Computed values

formula & symmetry & theory & result \\
\hline
Nb$_3$V$_3$Rh$_2$ & Pmm2, No. 25 & DFT (r2SCAN) & Im ε$_{inter}$ at ħω = 3 eV 17; Im ε$_{inter}$ at ħω = 5 eV 12 \\
MgNiSn$_2$ & Cmmm, No. 65 & DFT (r2SCAN) & Im ε$_{inter}$ at ħω = 0.5 eV 26; Im ε$_{inter}$ at ħω = 0.75 eV 23; Im ε$_{inter}$ at ħω = 1 eV 24; Im ε$_{inter}$ at ħω = 1.25 eV 27; Im ε$_{inter}$ at ħω = 1.5 eV 27; Im ε$_{inter}$ at ħω = 2 eV 23 \\
Pd9Al2Bi & P4/mmm & DFT (r2SCAN) & Im ε$_{inter}$ at ħω = 3 eV 13; Im ε$_{inter}$ at ħω = 5 eV 5.3 \\
Sr2Pd3InGa4 & P-4m2 & DFT (r2SCAN) & Im ε$_{inter}$ at ħω = 0.5 eV 80; Im ε$_{inter}$ at ħω = 0.75 eV 40; Im ε$_{inter}$ at ħω = 1 eV 37; Im ε$_{inter}$ at ħω = 1.25 eV 23; Im ε$_{inter}$ at ħω = 1.5 eV 19; Im ε$_{inter}$ at ħω = 2 eV 10 \\